First-principles data

Calculations on LaTi₂InC (lanthanum titanium indium carbide) [P4/mmm] with r2SCAN (remark: doubtful: the cells may be in different spin or electronic states, so their differences needn't come from the stated change) yield a density of states within about 0.2 eV of the Fermi level of 0.680 states/eV per atom.

Calculations on TaMoAu2 [Cmmm] with PBEsol yield a density of states within about 0.2 eV of the Fermi level of 0.855 states/eV per atom, a mean Fermi velocity of 4.238 10⁵ m/s, a shear modulus (Hill average) of 79.10 GPa, a Young's modulus (Hill average) of 212.8 GPa, a Poisson's ratio (Hill average) of 0.345 and a longitudinal speed of sound in a polycrystal of 4.436 km/s.

Calculations on SnSiGe2 [P3m1] (+1% biaxial strain in the (0001) plane) with r2SCAN (remark: doubtful: the average over energy may be far from the value at the Fermi level itself, and can even change the other way) yield a density of states within about 0.2 eV of the Fermi level of 0.039 states/eV per atom.

Calculations on CaCuC₂ (calcium copper carbide) [Amm2] with HSE06 yield a density of states within about 0.2 eV of the Fermi level of 0.226 states/eV per atom and a mean Fermi velocity of 5.840 10⁵ m/s.

Calculations on NiAu2Zn [Fm-3m] with r2SCAN yield a density of states within about 0.2 eV of the Fermi level of 0.443 states/eV per atom, a mean Fermi velocity of 7.935 10⁵ m/s, a Drude plasma energy (mean over directions) of 7.388 eV and a resistivity times mean free path, ρλ (mean over directions) of 7.632 10⁻¹⁶ Ω m².

Calculations on ordered Mg₀.₅Cd₀.₅S₀.₇₅Te₀.₂₅ [Cmmm] with r2SCAN yield a density of states within about 0.2 eV of the Fermi level of 0.062 states/eV per atom, a shear modulus (Hill average) of 37.93 GPa, a Young's modulus (Hill average) of 96.71 GPa, a Poisson's ratio (Hill average) of 0.275, a longitudinal speed of sound in a polycrystal of 5.016 km/s and a transverse speed of sound in a polycrystal of 2.795 km/s.

With WC, we obtain for NbAgCo3Ni [R3m] a density of states within about 0.2 eV of the Fermi level of 1.047 states/eV per atom, a spin polarisation near the Fermi level of -44.75 % and a largest spin moment on one atom of 1.020 μB.

With WC, we obtain for the Y-Cu-Au compound YCuAu₄ [R3m] a density of states within about 0.2 eV of the Fermi level of 0.539 states/eV per atom.

With HSE12s, we obtain for ordered AlP₀.₅Sb₀.₅ [C2/m] (constrained to the Ga₂PSb lattice) a density of states within about 0.2 eV of the Fermi level of 0.324 states/eV per atom and a mean Fermi velocity of 9.852 10⁵ m/s.

Calculations on the Sr-Pd-Ni compound SrPdNi [Imma] with SCAN yield a density of states within about 0.2 eV of the Fermi level of 0.657 states/eV per atom.

With PBEsol+D3(BJ), we obtain for AgSn [Pmma] (on the lattice of AgAl) a density of states within about 0.2 eV of the Fermi level of 0.317 states/eV per atom and a mean Fermi velocity of 10.56 10⁵ m/s.

With r2SCAN, we obtain for the Zn-Li compound Zn₉Li [P4/mmm] a density of states within about 0.2 eV of the Fermi level of 0.286 states/eV per atom.

Calculations on the Lu-Ru-Sn compound LuRuSn [P4/nmm] with PBEsol yield a density of states within about 0.2 eV of the Fermi level of 0.627 states/eV per atom, a shear modulus (Hill average) of 32.91 GPa, a Young's modulus (Hill average) of 88.70 GPa, an elastic constant C11 of 175.9 GPa, an elastic constant C12 of 68.92 GPa and an elastic constant C13 of 51.81 GPa.

Calculations on D03 Mn₃Si (-1.2% strain applied along the [001] axis) with AM05+SOC (remark: doubtful) yield a density of states within about 0.2 eV of the Fermi level of 1.052 states/eV per atom, a largest spin moment on one atom of 2.163 μB and a largest orbital moment on one atom, in size of 0.014 μB. Experiment gives unstrained Mn3Si (D0_3, Fm-3m) an ordered moment of 1.72 μB (for Mn, 4.2 K, C site).

Calculations on the V-Mo compound V₄Mo [R3̄m] (under an applied pressure of 12 GPa) with AM05 yield a density of states within about 0.2 eV of the Fermi level of 1.282 states/eV per atom.

Calculations on K2MoBr6 [R-3] with PBEsol yield a density of states within about 0.2 eV of the Fermi level of 0.546 states/eV per atom, a spin polarisation near the Fermi level of 100 % and a largest spin moment on one atom of 1.950 μB.